First-principles data

Q: What does DFT-r2SCAN give for WSe3 (space group Pm-3m) (remark: doubtful: it includes the strain energy of another functional's geometry)?
A: The energy relative to the P4/ncc structure is 359.4 meV/atom.

Task: estimate the DFT-PBE result for WO3 (space group P4/nmm) (remark: doubtful: it includes the strain energy of another functional's geometry).
Answer: energy relative to the P4/ncc structure -0.560 meV/atom

Q: What does DFT-PBE give for tungsten(VI) sulfide (WS$_{3}$) (space group P6/mmm, no. 191) (remark: doubtful: it includes the strain energy of another functional's geometry)?
A: The energy relative to the P4/ncc structure is 241.7 meV/atom.